Relaxed structures from a DFT study of these cases:
- C on O's site with added F near the interface of amorphous SiO2 on amorphous InGaZnO4
- C on O's site near the interface of amorphous SiO2 on amorphous InGaZnO4

They can include metastable forms and reference structures, such as a clean host or a free molecule. Learned potentials proposed many of the starting structures, and made any amorphous part.

A periodic cell (CGa20In20O149Si35Zn20, charge +1, net moment 1 μB), relaxed in r2SCAN:
245
Lattice="11 0 0 0 11 0 0 0 26.3236" pbc="T T T"
O 6.884 4.55 0.007
Si 9.33 10.089 0.112
O 4.74 10.288 0.109
O 7.635 9.969 0.176
O 6.725 1.899 0.401
O 9.767 0.557 0.479
O 1.561 7.473 0.514
Zn 8.848 2.16 0.606
O 4.644 3.758 0.578
Zn 0.459 5.787 0.58
Ga 6.295 0.162 0.72
O 2.165 2.497 0.727
O 2.084 10.407 0.81
In 5.414 5.807 0.929
O 9.552 6.029 0.99
O 6.628 7.497 1.179
O 10.017 9.039 1.175
In 8.634 7.582 1.879
Ga 0.95 8.732 1.877
Zn 3.033 3.871 1.961
In 1.921 0.998 2.19
O 9.094 3.242 2.187
O 1.108 4.738 2.19
O 6.096 10.801 2.492
Zn 4.657 9.377 2.649
O 4.338 5.409 2.695
O 2.758 8.452 2.819
Ga 10.742 3.613 2.856
O 0.028 7.473 3.075
O 0.768 10.241 3.146
O 6.059 2.85 3.175
O 0.506 2.024 3.347
O 3.546 10.933 3.306
O 3.195 2.545 3.446
Zn 7.911 2.479 3.464
Zn 3.717 7.002 3.744
O 8.215 8.553 3.671
Ga 5.6 4.517 3.781
Zn 7.459 10.296 3.833
O 7.06 5.638 3.905
Zn 0.876 5.913 3.887
In 5.072 1.21 3.988
Ga 2.297 9.83 4.131
O 8.607 0.83 4.227
O 5.186 8.24 4.228
O 10.43 4.529 4.5
In 10.689 0.598 4.65
Zn 6.897 7.423 4.833
In 10.032 8.173 4.767
O 2.48 6.135 4.968
Ga 2.606 2.195 5.166
In 8.466 4.943 5.335
O 6.233 10.915 5.271
O 1.795 0.553 5.402
O 4.828 4.574 5.458
O 7.351 3.162 5.606
O 2.716 9.015 5.694
O 8.678 6.95 5.839
O 10.592 9.839 5.764
O 4.306 1.868 5.924
Zn 5.102 9.352 5.918
O 0.293 7.027 6.106
In 7.955 1.204 6.342
O 10.142 1.838 6.312
O 1.908 3.543 6.286
Zn 10.902 3.628 6.301
Ga 3.211 4.947 6.28
Ga 2.012 7.514 6.511
Ga 5.703 3.486 6.725
O 6.276 7.96 6.859
In 2.071 10.466 7.243
O 9.493 4.764 7.267
O 3.303 6.438 7.411
Ga 10.089 6.603 7.474
O 8.188 10.487 7.525
O 6.196 1.827 7.614
Zn 10.065 9.812 7.627
O 4.328 10.094 7.578
Ga 4.59 0.92 7.671
O 6.566 4.932 7.701
O 4.018 3.886 7.899
Zn 5.35 6.593 7.946
Ga 7.573 8.764 7.894
O 2.828 1.22 8.231
O 1.735 8.575 8.191
Zn 10.399 1.614 8.313
O 9.293 8.085 8.276
Ga 2.426 2.985 8.426
O 0.385 10.948 8.437
O 8.548 2.244 8.474
Ga 8.011 4.065 8.575
O 0.549 6.081 8.676
O 0.601 3.178 8.758
Ga 6.92 1.46 9.403
In 2.396 6.951 9.422
Ga 10.904 4.655 9.62
O 4.581 7.491 9.581
O 6.925 9.013 9.616
O 5.144 0.654 9.663
In 4.849 9.542 9.749
Zn 4.846 4.032 9.812
O 9.07 5.009 9.821
O 6.669 3.322 9.9
Zn 1 9.672 9.983
O 3.139 3.03 10.25
O 3.528 5.517 10.603
O 2.922 10.124 10.732
O 10.363 10.374 10.813
O 7.785 0.728 10.878
In 8.432 9.633 10.878
In 3.254 1.128 10.955
O 1.49 8.031 11.099
O 0.569 5.026 11.307
O 6.356 5.748 11.293
Ga 8.534 5.785 11.393
O 9.732 2.663 11.485
Ga 4.725 6.688 11.487
Zn 2.418 4.24 11.588
O 9.187 7.434 11.633
Ga 10.503 0.986 11.729
In 7.653 2.719 11.828
O 1.25 1.601 11.917
O 4.757 8.494 12.079
O 5.604 2.28 12.156
C 7.021 5.023 12.295
In 0.246 6.971 12.406
Zn 10.85 3.817 12.691
In 2.717 9.043 12.759
O 7.561 9.452 12.771
O 3.573 0.953 13.063
O 4.374 5.79 13.199
O 9.875 0.099 13.335
Si 5.075 1.482 13.474
O 2.213 4.3 13.487
O 2.084 7.02 13.54
Zn 7.88 0.24 13.579
O 10.139 5.531 13.583
Zn 8.535 7.965 13.588
Ga 5.749 9.199 13.563
O 5.933 0.108 13.722
O 10.434 8.455 13.732
O 1.323 10.32 13.801
O 8.146 2.158 13.936
In 1.747 1.596 13.996
In 5.807 4.319 14.02
Si 2.929 5.69 13.993
Si 10.77 9.975 14.144
O 10.825 2.626 14.189
O 6.655 7.804 14.449
O 4.032 9.229 14.528
O 5.056 2.547 14.667
Si 9.384 2.567 14.942
Si 9.726 5.476 15.166
O 8.644 6.684 15.422
O 9.007 4.064 15.45
O 6.313 5.366 15.647
O 3.302 5.669 15.563
Si 6.991 6.786 15.687
O 10.29 10.132 15.688
O 2.139 1.962 15.907
O 0.023 5.644 16.1
Si 3.993 9.669 16.114
O 9.542 1.599 16.218
O 5.298 10.589 16.315
O 7.813 10.732 16.52
O 2.671 10.477 16.554
Si 9.397 0.054 16.673
O 4.343 3.732 17.042
Si 2.428 0.994 17.14
Si 3.533 5.112 17.07
O 6.639 7.463 17.106
O 4.171 8.411 17.094
Si 6.434 0.181 17.275
O 6.248 1.787 17.379
Si 0.529 5.497 17.63
O 2.04 4.923 17.695
Si 4.907 2.529 17.942
Si 5.223 7.494 17.913
O 3.731 1.419 18.022
O 4.434 6.09 18.008
O 1.186 1.006 18.17
O 9.87 10.796 18.183
O 0.515 6.993 18.259
O 10.515 4.549 18.47
O 6.375 10.561 18.769
Si 10.873 0.742 19.044
O 10.011 2.085 19.313
O 5.31 3.104 19.407
O 5.667 8.088 19.36
O 2.55 8.094 19.605
Si 1.091 7.388 19.707
Si 10.299 3.598 19.765
Si 5.797 9.615 19.937
O 0.288 0.05 20.431
O 3.105 4.071 20.433
O 4.27 9.963 20.368
O 0.098 8.421 20.458
O 1.26 6.045 20.582
O 0.637 3.526 20.657
Si 4.683 3.869 20.668
O 9.092 4.154 20.715
O 5.283 5.364 20.872
Si 3.273 8.802 20.882
Si 1.74 4.597 21.089
Si 0.558 9.732 21.309
O 6.667 9.774 21.282
O 2.112 9.537 21.731
O 4.009 7.636 21.753
O 4.933 3.015 22.018
Si 4.998 6.401 22.081
Si 8.801 3.971 22.296
O 7.517 3.032 22.533
O 6.452 6.971 22.46
O 1.895 4.71 22.689
O 10.754 9.859 22.68
Si 6.691 10.368 22.807
O 6.025 0.84 22.886
O 8.874 8.041 22.874
Si 6.078 2.439 22.995
O 10.143 3.42 23.009
O 8.513 5.404 23.07
O 8.267 10.6 23.147
O 4.36 5.541 23.328
Si 7.829 6.885 23.254
Si 9.397 9.489 23.421
Si 2.908 5.04 23.889
O 6.009 9.38 23.868
O 5.759 2.906 24.52
Si 10.566 3.42 24.578
O 2.357 6.326 24.726
O 0.73 2.327 24.824
O 2.96 3.676 24.782
O 7.563 6.932 24.866
O 9.718 9.45 24.998
O 2.99 0.902 25.137
O 2.844 9.069 25.076
O 10.907 4.907 25.182
O 9.128 3.156 25.328
Si 2.242 2.351 25.428
In 8.711 5.258 25.627
Si 2.757 7.556 25.701
In 6.171 8.455 25.65
Si 3.149 10.455 25.903
Si 5.946 3.218 26.092
O 4.31 7.265 26.184

A periodic cell (CGa20In20O149Si35Zn20, charge +2), relaxed in r2SCAN:
245
Lattice="11 0 0 0 11 0 0 0 26.3236" pbc="T T T"
O 6.896 4.54 -0.002
Si 9.338 10.076 0.116
O 4.756 10.281 0.108
O 7.644 9.969 0.204
O 6.747 1.895 0.418
O 9.8 0.541 0.468
O 1.571 7.472 0.523
Zn 8.878 2.142 0.552
O 4.663 3.742 0.583
Zn 0.469 5.789 0.581
Ga 6.299 0.158 0.737
O 2.17 2.506 0.738
O 2.098 10.411 0.823
In 5.428 5.796 0.93
O 9.563 6.023 1
O 6.651 7.478 1.174
O 10.026 9.032 1.183
In 8.645 7.575 1.897
Ga 0.937 8.733 1.883
Zn 3.04 3.876 1.967
O 9.123 3.224 2.143
In 1.901 1.001 2.192
O 1.108 4.744 2.204
O 6.067 10.824 2.511
O 4.34 5.411 2.7
Zn 4.621 9.405 2.659
O 2.729 8.465 2.835
Ga 10.746 3.615 2.859
O -0.001 7.482 3.091
O 6.065 2.863 3.229
O 0.74 10.256 3.157
Zn 7.905 2.437 3.348
O 3.512 10.95 3.34
O 0.521 2.041 3.391
O 3.201 2.565 3.466
Zn 3.701 7.009 3.735
O 8.193 8.565 3.684
Ga 5.59 4.533 3.813
O 7.054 5.649 3.908
Zn 0.856 5.921 3.884
Zn 7.42 10.304 3.858
In 5.036 1.235 4.016
Ga 2.262 9.836 4.147
O 8.57 0.853 4.235
O 5.158 8.263 4.233
O 10.406 4.526 4.506
In 10.654 0.612 4.668
Zn 6.866 7.432 4.831
In 10.003 8.182 4.782
O 2.455 6.158 4.965
Ga 2.549 2.217 5.162
In 8.456 4.933 5.325
O 6.197 10.945 5.296
O 1.751 0.574 5.438
O 4.825 4.631 5.496
O 7.291 3.219 5.725
O 2.671 9.033 5.717
O 10.558 9.851 5.787
O 8.649 6.942 5.854
Zn 5.051 9.373 5.925
O 4.246 1.899 5.955
O 0.253 7.022 6.121
O 10.091 1.854 6.331
O 1.868 3.57 6.287
Zn 10.866 3.639 6.326
Ga 3.176 4.967 6.275
In 7.896 1.241 6.354
Ga 1.966 7.527 6.513
Ga 5.656 3.526 6.782
O 6.226 7.966 6.855
O 9.44 4.773 7.313
In 1.998 10.485 7.264
O 3.234 6.448 7.422
Ga 10.022 6.624 7.471
O 8.123 10.511 7.531
Zn 9.992 9.84 7.64
O 4.263 10.144 7.577
Ga 4.511 0.966 7.67
O 6.122 1.854 7.68
O 3.972 3.924 7.91
O 6.452 4.898 7.922
Ga 7.511 8.788 7.891
Zn 5.297 6.638 7.98
O 1.664 8.592 8.207
O 2.754 1.249 8.312
Zn 10.353 1.637 8.332
O 9.222 8.098 8.287
O 8.489 2.229 8.501
Ga 2.401 3.05 8.456
O 0.313 10.96 8.483
Ga 7.984 4.038 8.635
O 0.463 6.14 8.732
O 0.561 3.209 8.758
Ga 6.854 1.455 9.43
In 2.368 6.953 9.425
O 4.474 7.575 9.537
Ga 10.846 4.685 9.619
O 6.838 9.015 9.606
O 5.047 0.681 9.724
In 4.78 9.589 9.731
Zn 4.953 4.183 9.81
O 9.007 4.955 9.918
Zn 0.892 9.562 9.95
O 6.681 3.246 10.108
O 3.153 3.068 10.266
O 3.577 5.576 10.614
O 2.794 10.081 10.718
In 3.062 1.105 10.777
O 7.614 0.652 10.915
In 8.308 9.609 10.916
O 10.288 10.238 10.86
O 6.364 5.836 10.989
Ga 8.117 6.054 11.094
O 1.41 7.947 11.122
O 0.619 4.88 11.299
O 9.651 2.436 11.422
Ga 4.85 6.732 11.422
Zn 2.536 4.3 11.604
O 8.975 7.556 11.58
Ga 10.443 0.797 11.778
In 7.654 2.544 11.95
O 1.142 1.602 11.968
O 4.769 8.529 12.055
Zn 0.039 3.413 12.368
In 0.163 6.865 12.377
O 5.722 2.706 12.75
In 2.696 8.995 12.698
O 3.571 1.012 12.844
O 8.688 5.074 12.835
O 7.557 9.557 12.896
O 4.461 5.846 13.218
O 9.91 0.069 13.463
O 2.403 4.303 13.514
C 9.693 5.524 13.473
Ga 5.756 9.198 13.546
Si 4.966 1.461 13.563
O 2.07 7.034 13.564
Zn 8.54 8.035 13.562
O 5.898 0.156 13.696
O 10.433 8.415 13.72
O 1.361 10.277 13.809
Zn 7.879 0.202 13.934
In 1.807 1.554 14.021
O 8.225 2.115 14.049
Si 2.987 5.769 13.966
O 10.864 2.803 14.153
Si 10.819 9.906 14.195
In 5.183 4.101 14.411
O 6.72 7.747 14.396
O 4.069 9.226 14.505
O 4.529 2.228 14.905
Si 9.494 2.55 14.998
O 6.605 5.166 15.229
Si 9.639 5.365 15.376
O 3.448 5.642 15.546
O 8.657 6.638 15.644
Si 6.992 6.655 15.581
O 9.062 3.924 15.755
O 10.373 9.981 15.757
O 1.874 1.935 15.967
O 0.061 5.617 16.076
Si 4.037 9.665 16.089
O 9.802 1.491 16.17
O 5.401 10.499 16.311
O 7.895 10.799 16.41
O 2.749 10.535 16.486
Si 9.51 10.992 16.676
O 4.504 3.817 16.986
O 6.458 7.182 16.992
Si 2.394 0.993 17.149
Si 3.527 5.104 17.095
O 4.129 8.402 17.072
Si 6.512 0.171 17.243
O 6.268 1.773 17.327
O 2.038 4.786 17.617
Si 0.561 5.463 17.618
O 3.713 1.518 17.946
Si 4.951 2.544 17.908
Si 5.15 7.462 17.898
O 4.286 6.11 18.099
O 0.648 6.963 18.218
O 9.863 10.761 18.216
O 1.249 0.846 18.273
O 10.522 4.569 18.474
O 6.51 10.561 18.736
Si 10.876 0.698 19.09
O 10.059 2.083 19.265
O 5.74 8.1 19.266
O 5.34 3.11 19.371
O 2.63 8.116 19.571
Si 1.192 7.377 19.68
Si 10.315 3.591 19.757
Si 5.882 9.611 19.892
O 4.351 9.979 20.292
O 3.128 3.982 20.432
O 0.186 8.395 20.431
O 0.194 0.032 20.511
O 1.38 6.027 20.535
O 0.653 3.531 20.643
Si 4.713 3.846 20.661
O 9.102 4.124 20.706
O 5.262 5.363 20.845
Si 3.342 8.841 20.844
Si 1.783 4.569 21.083
Si 0.598 9.701 21.322
O 6.726 9.743 21.25
O 4.07 7.675 21.721
O 2.18 9.596 21.67
O 5.002 2.994 21.999
Si 5.015 6.404 22.062
Si 8.835 3.954 22.296
O 6.482 6.941 22.427
O 7.569 2.998 22.547
O 1.918 4.705 22.681
O 10.85 9.732 22.73
Si 6.769 10.344 22.779
O 6.086 0.81 22.865
O 8.898 8.008 22.865
Si 6.128 2.408 22.995
O 10.193 3.426 22.994
O 8.534 5.383 23.062
O 8.354 10.58 23.079
Si 7.845 6.861 23.245
O 4.366 5.554 23.308
Si 9.443 9.443 23.419
Si 2.922 5.047 23.888
O 6.105 9.356 23.851
O 5.783 2.868 24.519
Si 10.593 3.429 24.569
O 2.371 6.334 24.722
O 0.752 2.334 24.828
O 2.98 3.686 24.787
O 7.568 6.909 24.854
O 9.7 9.418 25.006
O 2.854 9.073 25.084
O 3.01 0.91 25.154
O 10.925 4.913 25.184
O 9.144 3.159 25.296
Si 2.261 2.36 25.437
In 8.724 5.256 25.633
Si 2.769 7.558 25.708
In 6.197 8.446 25.651
Si 3.161 10.457 25.912
Si 5.963 3.204 26.09
O 4.323 7.263 26.191

A periodic cell (CGa20In20O149Si35Zn20, charge +2), relaxed in r2SCAN:
245
Lattice="11 0 0 0 11 0 0 0 26.3236" pbc="T T T"
Si 9.336 10.076 0.116
O 4.756 10.282 0.101
O 7.643 9.969 0.204
O 6.75 1.895 0.421
O 9.801 0.541 0.464
Zn 8.881 2.142 0.549
O 1.569 7.475 0.517
O 4.664 3.741 0.581
Zn 0.466 5.791 0.58
Ga 6.297 0.159 0.734
O 2.169 2.51 0.734
O 2.098 10.414 0.817
In 5.425 5.796 0.921
O 9.559 6.026 0.995
O 6.646 7.479 1.169
O 10.023 9.032 1.183
In 8.638 7.575 1.892
Ga 0.934 8.733 1.879
Zn 3.037 3.88 1.963
O 9.122 3.227 2.139
In 1.897 1.003 2.185
O 1.104 4.747 2.203
O 6.062 10.825 2.508
O 4.337 5.415 2.693
Zn 4.617 9.408 2.656
O 2.727 8.467 2.829
Ga 10.744 3.617 2.859
O 10.998 7.481 3.086
O 6.062 2.867 3.224
O 0.735 10.257 3.151
Zn 7.901 2.44 3.341
O 3.507 10.953 3.334
O 0.52 2.043 3.389
O 3.196 2.569 3.459
Zn 3.698 7.011 3.729
O 8.189 8.569 3.678
Ga 5.59 4.538 3.804
O 7.054 5.654 3.901
Zn 0.85 5.921 3.887
Zn 7.417 10.308 3.853
In 5.031 1.239 4.01
Ga 2.257 9.84 4.141
O 8.567 0.858 4.23
O 5.155 8.265 4.231
O 10.405 4.522 4.51
In 10.648 0.617 4.666
Zn 6.864 7.436 4.828
In 10 8.188 4.772
O 2.454 6.158 4.96
Ga 2.539 2.218 5.152
In 8.455 4.935 5.319
O 6.195 10.95 5.29
O 1.743 0.575 5.431
O 4.825 4.639 5.487
O 7.29 3.227 5.719
O 2.663 9.034 5.709
O 8.648 6.944 5.846
O 10.551 9.854 5.782
O 4.236 1.901 5.942
Zn 5.05 9.377 5.919
O 0.248 7.022 6.106
In 7.891 1.245 6.349
O 10.083 1.849 6.338
O 1.863 3.571 6.286
Zn 10.855 3.634 6.338
Ga 3.176 4.969 6.269
Ga 1.96 7.528 6.504
Ga 5.655 3.534 6.773
O 6.226 7.973 6.856
O 9.428 4.781 7.321
In 1.984 10.484 7.258
O 3.231 6.453 7.417
Ga 10.014 6.634 7.456
O 8.113 10.519 7.534
Zn 9.982 9.845 7.631
O 4.257 10.146 7.564
Ga 4.5 0.97 7.656
O 6.114 1.862 7.662
O 3.966 3.927 7.893
O 6.44 4.903 7.926
Ga 7.504 8.796 7.902
Zn 5.289 6.644 7.97
O 1.65 8.591 8.193
O 2.737 1.25 8.288
O 9.217 8.104 8.281
Zn 10.336 1.633 8.353
Ga 2.388 3.052 8.424
O 8.476 2.239 8.502
O 0.3 10.957 8.486
Ga 7.972 4.047 8.641
O 0.549 3.215 8.746
O 0.457 6.147 8.714
Ga 6.831 1.465 9.413
In 2.357 6.966 9.416
O 4.472 7.584 9.531
Ga 10.832 4.696 9.598
O 6.842 9.025 9.62
O 5.029 0.694 9.693
In 4.778 9.601 9.716
Zn 4.944 4.182 9.79
O 8.997 4.945 9.938
Zn 0.883 9.565 9.952
O 6.671 3.248 10.113
O 3.147 3.068 10.234
O 3.568 5.583 10.6
O 2.788 10.077 10.68
In 3.039 1.103 10.755
O 7.568 0.65 10.896
In 8.324 9.648 10.921
O 10.317 10.262 10.907
O 6.361 5.845 10.986
Ga 8.111 6.07 11.1
O 1.401 7.941 11.116
O 0.596 4.897 11.284
O 9.685 2.373 11.415
Ga 4.845 6.743 11.394
Zn 2.49 4.308 11.537
O 8.975 7.577 11.568
Ga 10.546 0.783 11.887
In 7.697 2.514 11.927
O 1.197 1.681 12.046
O 4.758 8.521 12.063
Zn 10.982 3.441 12.354
In 0.144 6.877 12.385
In 2.691 8.986 12.689
O 3.622 0.986 12.773
O 5.797 2.707 12.79
O 8.65 5.107 12.862
O 7.535 9.594 12.897
O 4.447 5.772 13.193
O 9.922 0.051 13.515
Si 4.972 1.462 13.53
O 2.386 4.221 13.48
C 9.671 5.537 13.491
O 2.067 6.954 13.53
Zn 8.526 8.065 13.544
Ga 5.753 9.205 13.555
O 5.906 0.185 13.796
O 10.402 8.39 13.762
O 1.371 10.185 13.762
Si 2.981 5.702 13.949
Zn 7.899 0.209 13.994
O 8.261 2.131 14.041
In 2.025 1.996 14.052
O 10.868 2.913 14.172
Si 10.857 9.88 14.218
In 5.271 4.121 14.374
O 6.733 7.716 14.357
O 4.084 9.204 14.51
O 4.349 2.309 14.775
Si 9.512 2.579 15.009
O 6.564 5.192 15.359
Si 9.627 5.379 15.399
O 3.43 5.571 15.521
Si 6.997 6.693 15.607
O 8.65 6.646 15.702
O 9.042 3.938 15.778
O 10.418 9.979 15.787
O 1.827 1.982 16.03
O 0.064 5.616 16.081
Si 4.02 9.659 16.087
O 9.816 1.5 16.164
O 5.409 10.443 16.342
O 2.751 10.57 16.443
O 7.909 10.805 16.387
Si 9.532 10.998 16.67
O 4.492 3.775 16.988
O 6.442 7.315 16.968
Si 3.538 5.077 17.084
O 4.05 8.399 17.083
Si 6.524 0.15 17.24
Si 2.377 0.995 17.157
O 6.247 1.75 17.298
O 2.048 4.798 17.626
Si 0.57 5.471 17.622
Si 4.944 2.517 17.922
Si 5.121 7.491 17.884
O 3.706 1.493 17.964
O 4.328 6.093 18.053
O 0.658 6.972 18.219
O 9.839 10.774 18.221
O 1.248 0.8 18.291
O 10.529 4.58 18.48
O 6.537 10.564 18.743
Si 10.866 0.692 19.098
O 10.07 2.09 19.261
O 5.707 8.113 19.262
O 5.351 3.092 19.377
O 2.644 8.124 19.573
Si 1.207 7.381 19.68
Si 10.32 3.596 19.757
Si 5.885 9.618 19.892
O 4.36 10 20.301
O 3.131 3.961 20.426
O 0.198 8.392 20.437
O 0.164 0.028 20.526
O 1.405 6.027 20.527
O 0.654 3.536 20.647
Si 4.716 3.839 20.66
O 9.103 4.124 20.705
O 5.248 5.364 20.837
Si 3.351 8.856 20.845
Si 1.793 4.567 21.077
O 6.734 9.735 21.248
Si 0.599 9.701 21.327
O 4.076 7.688 21.725
O 2.185 9.613 21.664
O 5.009 2.998 22.003
Si 5.014 6.408 22.055
Si 8.838 3.954 22.296
O 6.487 6.935 22.413
O 7.575 2.995 22.549
O 1.928 4.705 22.675
O 10.861 9.717 22.741
Si 6.777 10.341 22.775
O 6.093 0.807 22.858
O 8.9 8.004 22.864
Si 6.134 2.405 22.996
O 10.197 3.428 22.992
O 8.535 5.381 23.065
O 8.363 10.577 23.074
Si 7.844 6.859 23.241
O 4.371 5.56 23.306
Si 9.447 9.437 23.42
O 6.112 9.354 23.847
Si 2.927 5.051 23.884
O 5.787 2.86 24.52
Si 10.596 3.43 24.567
O 2.37 6.337 24.715
O 0.756 2.336 24.825
O 2.983 3.691 24.785
O 7.561 6.908 24.849
O 9.695 9.412 25.008
O 3.013 0.914 25.15
O 2.853 9.076 25.079
O 10.926 4.915 25.183
O 9.147 3.16 25.294
Si 2.264 2.364 25.433
In 8.723 5.256 25.627
In 6.194 8.448 25.647
Si 2.766 7.561 25.702
Si 3.161 10.461 25.906
Si 5.965 3.203 26.09
O 4.32 7.265 26.186
O 6.896 4.54 26.319

A periodic cell (CGa20In20O149Si35Zn20, charge +2), relaxed in r2SCAN:
245
Lattice="11 0 0 0 11 0 0 0 26.3236" pbc="T T T"
Si 9.312 10.067 0.105
O 7.623 9.955 0.237
O 4.723 10.272 0.181
O 9.773 0.542 0.401
O 6.73 1.883 0.354
O 4.655 3.734 0.537
O 1.601 7.468 0.522
Zn 8.855 2.141 0.554
Zn 0.49 5.802 0.57
Ga 6.285 0.163 0.743
O 2.173 2.513 0.745
O 2.05 10.407 0.821
In 5.447 5.771 0.91
O 9.59 6.025 1.025
O 6.703 7.43 1.159
O 10.043 9.048 1.168
In 8.684 7.587 1.929
Ga 0.961 8.78 1.866
Zn 3.052 3.892 1.968
O 9.118 3.234 2.133
In 1.885 1.024 2.202
O 1.121 4.762 2.195
O 6.093 10.884 2.529
Zn 4.632 9.467 2.643
O 4.362 5.431 2.687
Ga 10.739 3.65 2.848
O 2.737 8.509 2.827
O 0.011 7.526 3.095
O 6.087 2.919 3.227
O 0.754 10.305 3.164
O 3.517 0.006 3.318
O 0.513 2.081 3.39
Zn 7.926 2.487 3.401
O 3.215 2.623 3.492
Zn 3.733 7.053 3.704
O 8.228 8.63 3.685
Ga 5.622 4.588 3.82
O 7.087 5.707 3.905
Zn 0.881 5.955 3.854
Zn 7.44 10.365 3.89
In 5.045 1.293 4.01
Ga 2.279 9.88 4.14
O 5.18 8.315 4.204
O 8.602 0.905 4.286
O 10.412 4.579 4.491
In 10.687 0.669 4.713
Zn 6.884 7.499 4.816
In 10.028 8.215 4.806
O 2.475 6.218 4.94
Ga 2.594 2.299 5.201
O 6.19 0.011 5.3
In 8.48 5.02 5.351
O 1.798 0.658 5.454
O 4.864 4.719 5.507
O 7.33 3.286 5.715
O 2.745 9.101 5.705
O 10.705 9.865 5.771
O 8.646 7.026 5.871
Zn 5.055 9.434 5.916
O 4.309 2.011 5.972
O 0.275 7.021 6.155
O 1.895 3.654 6.32
Zn 10.892 3.716 6.305
Ga 3.209 5.049 6.276
In 7.923 1.324 6.399
O 10.126 1.932 6.375
Ga 1.987 7.599 6.464
Ga 5.692 3.593 6.784
O 6.247 8.039 6.842
O 9.481 4.842 7.325
In 2.069 10.571 7.274
O 3.257 6.538 7.394
O 8.233 10.521 7.392
Ga 10.096 6.665 7.559
Zn 10.085 9.886 7.604
O 4.299 10.255 7.573
Ga 4.575 1.073 7.689
O 6.186 1.961 7.731
Ga 7.581 8.843 7.83
O 4.009 4.029 7.944
O 6.503 4.948 7.933
Zn 5.378 6.713 8.002
O 1.634 8.654 8.137
O 2.809 1.367 8.307
O 9.284 8.166 8.299
Zn 10.393 1.738 8.384
O 0.352 0.058 8.461
Ga 2.443 3.16 8.501
O 8.514 2.294 8.582
Ga 8.042 4.116 8.667
O 0.615 3.289 8.887
O 0.49 6.2 8.878
In 2.42 7.064 9.37
O 4.486 7.711 9.472
O 6.908 9.181 9.53
Ga 6.873 1.61 9.581
O 5.103 0.802 9.731
In 4.844 9.713 9.717
Zn 5.041 4.365 9.787
Ga 10.891 4.734 9.776
Zn 0.925 9.65 9.87
O 9.062 4.998 9.952
O 6.705 3.379 10.238
O 3.149 3.157 10.33
O 2.775 10.189 10.485
O 3.607 5.684 10.576
In 3.111 1.181 10.744
O 6.397 6.136 10.712
In 8.364 9.717 10.85
O 10.355 10.273 10.867
O 7.631 0.78 11.076
O 1.544 8.083 11.096
Ga 8.114 6.017 11.224
Ga 4.876 6.925 11.326
O 9.795 2.407 11.463
O 0.595 4.98 11.546
Zn 2.601 4.442 11.634
O 9.19 7.488 11.591
Ga 10.56 0.787 11.863
O 4.83 8.776 11.918
O 1.291 1.577 12.175
In 7.75 2.741 12.154
In 0.23 7.033 12.268
Zn 0.114 3.36 12.494
O 3.769 0.432 12.614
In 2.804 9.237 12.576
C 8.489 4.837 12.816
O 7.557 9.466 12.764
O 5.683 2.489 12.936
O 4.527 6.423 13.133
Si 4.915 1.143 13.514
O 2.949 4.425 13.537
Zn 8.557 7.98 13.487
Ga 5.766 9.115 13.539
O 9.972 10.938 13.472
O 1.968 7.03 13.559
Zn 7.922 0.116 13.714
O 9.328 5.344 13.684
O 10.446 8.276 13.804
O 5.965 0.003 13.945
Si 3.179 6.047 13.925
O 1.383 10.186 13.903
O 8.293 1.921 14.125
In 1.853 1.39 14.232
O 10.902 2.726 14.269
O 6.789 7.69 14.337
Si 10.836 9.783 14.259
In 4.857 3.804 14.476
O 4.071 9.13 14.52
O 4.002 1.86 14.681
O 6.408 5.04 14.845
Si 9.53 2.383 15.074
Si 6.804 6.475 15.438
Si 9.429 5.202 15.451
O 3.545 5.837 15.535
O 8.971 3.735 15.806
O 8.417 6.383 15.789
O 10.328 9.848 15.799
O 10.89 5.541 16.005
Si 3.985 9.568 16.102
O 1.668 1.86 16.17
O 9.835 1.349 16.261
O 5.373 10.301 16.454
O 2.744 10.529 16.457
O 7.873 10.704 16.539
Si 9.483 10.858 16.746
O 4.418 3.764 16.782
O 6.157 6.962 16.808
Si 3.482 5.128 17.005
O 3.924 8.3 17.088
O 6.155 1.717 17.191
Si 6.473 0.11 17.277
Si 2.331 0.903 17.257
O 1.977 4.756 17.412
Si 0.488 5.399 17.528
Si 4.889 2.528 17.823
Si 5.01 7.385 17.856
O 3.655 1.524 17.977
O 4.188 6.007 18.156
O 0.58 6.885 18.164
O 9.88 10.611 18.275
O 10.526 4.461 18.422
O 1.305 0.603 18.458
O 6.461 10.651 18.827
O 5.738 8.101 19.117
Si 10.858 0.565 19.161
O 10.086 1.984 19.233
O 5.309 3.206 19.219
O 2.565 8.025 19.54
Si 1.119 7.301 19.636
Si 10.338 3.493 19.723
Si 5.828 9.575 19.862
O 4.281 9.897 20.225
O 3.136 3.991 20.424
O 0.132 8.329 20.403
O 1.293 5.947 20.485
O 0.681 3.437 20.607
Si 4.729 3.851 20.59
O 0.067 10.956 20.627
O 9.13 4.032 20.672
O 5.301 5.35 20.809
Si 3.285 8.763 20.799
Si 1.763 4.522 21.065
O 6.631 9.639 21.25
Si 0.547 9.6 21.349
O 2.139 9.515 21.642
O 4.043 7.613 21.667
O 5.069 2.937 21.871
Si 5 6.362 22.039
Si 8.849 3.895 22.266
O 7.607 2.909 22.523
O 6.438 6.922 22.456
O 1.88 4.691 22.661
O 6.079 0.762 22.829
O 8.869 7.942 22.832
O 10.861 9.579 22.787
Si 6.751 10.289 22.756
Si 6.142 2.362 22.938
O 10.211 3.41 22.988
O 8.498 5.327 22.984
O 8.352 10.512 22.989
Si 7.827 6.793 23.224
O 4.338 5.487 23.255
Si 9.407 9.367 23.406
Si 2.896 5.025 23.866
O 6.113 9.347 23.883
O 5.763 2.858 24.447
Si 10.591 3.422 24.569
O 2.387 6.327 24.703
O 0.741 2.32 24.845
O 2.957 3.667 24.766
O 7.584 6.852 24.837
O 9.599 9.361 25
O 2.867 9.067 25.091
O 3.005 0.899 25.173
O 10.928 4.909 25.18
O 9.142 3.162 25.294
Si 2.252 2.348 25.445
In 8.737 5.246 25.674
Si 2.791 7.545 25.7
In 6.242 8.411 25.66
Si 3.146 10.446 25.935
Si 5.946 3.191 26.026
O 4.349 7.246 26.17
O 6.887 4.517 26.271
